Q: What does r2SCAN+rVV10 give for a surface W atom (bonded to H and 10 W, and to C of the adsorbate; level with the adsorbate-free surface's top heavy atom) beside reacted SiH(NMe2)3 (split into C6H18N3Si (on W) and H (on W)) on pristine W(110) (surface coverage 0.88 nm⁻²) (remark: other products may be lower)?
A: The bond length W-H is 1.90 Å, the shortest bond length W-W is 2.71 Å, the longest bond length W-W is 3.16 Å and the bond length W-C (to the adsorbate) is 2.59 Å.